Calculated properties

## ordered Si0.5Ge0.5 [F-43m], recoil event initiated on the germanium sublattice, 24.8 eV PKA bonded to 4 Si, 144-atom supercell, 0 K, recoil along [0.75 0.4 1], 54° from the direction to a bonded neighbor, impact parameter 1.3 Å relative to the Ge atom 3.7 Å ahead, single trajectory
r2SCAN molecular dynamics results
remark: may depend on the cell's size, as an interstitial ended nearer an image of its vacancy
number of vacant Ge sites left: 0.00
number of vacant Si sites left: 1
number of atoms left out of place (interstitial, shifted or on another element's site): 3
number of atoms that took a like atom's site: 0.00
final distance of the struck atom from its site: 7.2 Å